compound, symmetry, case, functional, calculated band gap [eV], experimental value
U2Co3Si, No. 194, "+3.6% (0001) biaxial strain, out-of-plane dimension fixed", r2SCAN, 0.00, -
zirconium(IV) selenide, No. 129, lattice fixed to that of PuSe2, HSE06, 0.00, "unstrained ZrSe2 (phase not stated): band gap 1.2 eV (single crystal, 298 K, indirect, E perpendicular to c, optical transmission)"